At the r²SCAN+rVV10 level, ZrO2 (polar orthorhombic Pca2₁) doped with La on 6.25% of the cation sublattice and charge-balanced by vacancies on 1.56% of O sites (biaxially strained (0%) (111) film, single Zr30La2O63 SQS, coherent polarization reversal through the tetragonal structure) shows an average anion displacement relative to the cations of 0.510 angstrom and an effective anion charge averaged over the switching path of -1.97 e. According to r²SCAN+rVV10, polar Pca2₁ HfO2 with cation-site La and anion-site H fractions of 3.12% and 1.56% respectively (0 GPa, one Hf31LaO63H quasirandom supercell, spatially uniform +P to −P switching, cross-plane oxygen motion through Pbcm) has an average anion displacement relative to the cations of 0.699 angstrom and an effective anion charge averaged over the switching path of -2.01 e. According to r²SCAN+rVV10, orthorhombic Pca2_1 Hf0.5Zr0.5O2 with Al and Ti on 6.25% and 3.12% of the cation sites and compensating V_O on 1.56% of the O sites (σ = 0, one Zr15Hf14Al2TiO63 SQS supercell, coherent polarization reversal with polar/spacer layer exchange) has an average anion displacement relative to the cations of 0.445 angstrom and an effective anion charge averaged over the switching path of -1.96 e. At the r²SCAN+rVV10 level, wurtzite Al0.67Sc0.33N co-doped with Zn (4.17% of cation sites) and Si (4.17% of cation sites) (0 GPa, one Al28Sc16Si2Zn2N48 quasirandom supercell, spatially uniform +P to −P switching through P6_3/mmc) shows an average anion displacement relative to the cations of 1.071 angstrom and an effective anion charge averaged over the switching path of -3.02 e. According to r²SCAN+rVV10, polar orthorhombic (Pca21) Hf0.5Zr0.5O2 with Gd on 12.5% of the cation sites and compensating vacancies on 3.12% of the O sites ((001) film at 0% biaxial strain, one quasi-random Hf14Zr14Gd4O62 cell, uniform polarization reversal with oxygen crossing the cation planes, through Pbcm) has an average anion displacement relative to the cations of 0.768 angstrom and an effective anion charge averaged over the switching path of -2.01 e. At the r²SCAN+rVV10 level, polar orthorhombic (Pca21) ZrO2 with Ca on 6.25% of the cation sites and compensating vacancies on 3.12% of the O sites ((001) film at +2% biaxial strain, one quasi-random Zr30Ca2O62 cell, uniform polarization reversal with the polar and spacer layers swapping roles) (remark: the polar phase is strongly distorted) shows an average anion displacement relative to the cations of 0.401 angstrom and an effective anion charge averaged over the switching path of -1.95 e. According to r²SCAN+rVV10, Hf0.75Zr0.25O2 (polar orthorhombic Pca2₁) doped with Y on 12.5% of the cation sublattice and charge-balanced by vacancies on 3.12% of O sites (zero stress, single Hf21Zr7Y4O62 SQS, homogeneous polarization switching via the tetragonal phase) has an average anion displacement relative to the cations of 0.406 angstrom and an effective anion charge averaged over the switching path of -2.00 e. According to r²SCAN+rVV10, polar orthorhombic (Pca21) ZrO2 with La on 6.25% of the cation sites and H on 3.12% of the anion sites (stress-free, one quasi-random Zr30La2O62H2 cell, uniform polarization reversal with oxygen crossing the cation planes, through Pbcm) has an average anion displacement relative to the cations of 0.721 angstrom and an effective anion charge averaged over the switching path of -1.95 e. According to r²SCAN+rVV10, polar orthorhombic (Pca21) ZrO2 with La on 12.5% of the cation sites and Mo on 6.25% of the cation sites (stress-free, one quasi-random Zr26La4Mo2O64 cell, uniform polarization reversal with oxygen crossing the cation planes, through Pbcm) has an average anion displacement relative to the cations of 0.821 angstrom and an effective anion charge averaged over the switching path of -2.02 e. At the r²SCAN+rVV10 level, polar orthorhombic HfO2 (S.G. 29, Pca21), 3.12% O site vacancies, uncompensated ((001) film at -2% biaxial strain (Hf32O62 cell), uniform switching through the Pbcm phase, oxygen moving across the cation layers) shows an average anion displacement relative to the cations of 0.689 angstrom and an effective anion charge averaged over the switching path of -1.99 e. At the r²SCAN+rVV10 level, polar orthorhombic (Pca21) HfO2 with Al on 12.5% of the cation sites, Si on 6.25% of the cation sites and compensating vacancies on 3.12% of the O sites (stress-free, one quasi-random Hf26Al4Si2O62 cell, uniform polarization reversal with the polar and spacer layers swapping roles) (remark: includes an atom's hop to another site) shows an average anion displacement relative to the cations of 0.419 angstrom and an effective anion charge averaged over the switching path of -1.98 e. According to r²SCAN+rVV10, Hf0.5Zr0.5O2 (polar orthorhombic Pca2₁) doped with Sr on 3.12% of the cation sublattice and charge-balanced by vacancies on 1.56% of O sites (biaxially strained (+1%) (111) film, single Zr16Hf15SrO63 SQS, coherent polarization reversal through the tetragonal structure) has an average anion displacement relative to the cations of 0.510 angstrom and an effective anion charge averaged over the switching path of -1.96 e. At the r²SCAN+rVV10 level, HfO2 (polar orthorhombic Pca2₁) doped with La on 6.25% of the cation sublattice and charge-balanced by vacancies on 1.56% of O sites (ε = -3% (biaxial), (111) film, Hf30La2O63 SQS supercell, uniform P reversal, spacer and polar layers trading places) shows an average anion displacement relative to the cations of 0.565 angstrom and an effective anion charge averaged over the switching path of -1.95 e. At the r²SCAN+rVV10 level, Hf0.5Zr0.5O2 (polar orthorhombic Pca2₁) doped with Ga on 12.5% of the cation sublattice and charge-balanced by vacancies on 3.12% of O sites (Hf14Zr14Ga4O62 SQS (one configuration), (111) film strained biaxially by 0%, collective polarization reversal, anions crossing the cation planes, Pbcm-mediated) (remark: includes an atom's hop to another site) shows an average anion displacement relative to the cations of 0.813 angstrom and an effective anion charge averaged over the switching path of -2.01 e. According to r²SCAN+rVV10, polar orthorhombic (Pca21) HfO2 with Sc on 6.25% of the cation sites and compensating vacancies on 1.56% of the O sites ((001) film at 0% biaxial strain, one quasi-random Hf30Sc2O63 cell, uniform polarization reversal through the tetragonal structure) has an average anion displacement relative to the cations of 0.543 angstrom and an effective anion charge averaged over the switching path of -1.95 e. At the r²SCAN+rVV10 level, HfO2 (polar orthorhombic Pca2₁) doped with Ca on 6.25% of the cation sublattice and charge-balanced by vacancies on 3.12% of O sites (ε = 0% (biaxial), (001) film, Hf30Ca2O62 SQS supercell, uniform P reversal, spacer and polar layers trading places) shows an average anion displacement relative to the cations of 0.517 angstrom and an effective anion charge averaged over the switching path of -1.96 e. At the r²SCAN+rVV10 level, wurtzite ZnO co-doped with Na (8.33% of cation sites) and In (8.33% of cation sites) (0 GPa, one Zn40Na4In4O48 quasirandom supercell, spatially uniform +P to −P switching through P6_3/mmc) shows an average anion displacement relative to the cations of 1.175 angstrom and an effective anion charge averaged over the switching path of -2.01 e. At the r²SCAN+rVV10 level, polar orthorhombic (Pca21) HfO2 with Gd on 6.25% of the cation sites and compensating vacancies on 1.56% of the O sites ((001) film at -2% biaxial strain, one quasi-random Hf30Gd2O63 cell, uniform polarization reversal with oxygen crossing the cation planes, through Pbcm) shows an average anion displacement relative to the cations of 0.692 angstrom and an effective anion charge averaged over the switching path of -1.98 e. At the r²SCAN+rVV10 level, polar Pca2₁ ZrO2 with cation-site fractions of 3.12% Mg and 3.12% W (0 GPa, one Zr30MgWO64 quasirandom supercell, spatially uniform +P to −P switching, cross-plane oxygen motion through Pbcm) shows an average anion displacement relative to the cations of 0.708 angstrom and an effective anion charge averaged over the switching path of -2.02 e. At the r²SCAN+rVV10 level, Hf0.5Zr0.5O2 (polar orthorhombic Pca2₁) doped with Ca on 6.25% of the cation sublattice and charge-balanced by vacancies on 3.12% of O sites (Hf15Zr15Ca2O62 SQS (one configuration), (001) film strained biaxially by +2%, collective polarization reversal, anions crossing the cation planes, Pbcm-mediated) shows an average anion displacement relative to the cations of 0.725 angstrom and an effective anion charge averaged over the switching path of -2.04 e. At the r²SCAN+rVV10 level, polar orthorhombic (Pca21) HfO2 with Ca on 3.12% of the cation sites and W on 3.12% of the cation sites (stress-free, one quasi-random Hf30CaWO64 cell, uniform polarization reversal with oxygen crossing the cation planes, through Pbcm) shows an average anion displacement relative to the cations of 0.694 angstrom and an effective anion charge averaged over the switching path of -2.04 e. At the r²SCAN+rVV10 level, orthorhombic Pca2_1 Hf0.5Zr0.5O2 with Al and Gd on 3.12% and 3.12% of the cation sites and compensating V_O on 1.56% of the O sites (σ = 0, one Hf15Zr15AlGdO63 SQS supercell, coherent polarization reversal with polar/spacer layer exchange) shows an average anion displacement relative to the cations of 0.513 angstrom and an effective anion charge averaged over the switching path of -1.95 e. According to r²SCAN+rVV10, polar Pca2₁ HfO2 with cation-site fractions of 3.12% La and 3.12% V (σ = 0, one Hf30LaVO64 SQS supercell, coherent polarization reversal with polar/spacer layer exchange) has an average anion displacement relative to the cations of 0.532 angstrom and an effective anion charge averaged over the switching path of -1.93 e. According to r²SCAN+rVV10, Hf0.5Zr0.5O2 (polar orthorhombic Pca2₁) doped with Ba on 3.12% of the cation sublattice and charge-balanced by vacancies on 1.56% of O sites (Zr16Hf15BaO63 SQS (one configuration), (111) film strained biaxially by -3%, collective polarization reversal, anions crossing the cation planes, Pbcm-mediated) has an average anion displacement relative to the cations of 0.613 angstrom and an effective anion charge averaged over the switching path of -2.04 e.